Computed values

At the DFT (r2SCAN) level, a substitutional Pt impurity at the Ag site in Ag$_{2}$CO$_{3}$ (P2$_{1}$/m, monoclinic) (1 out of 12) shows a substitutional energy of 1.34 eV.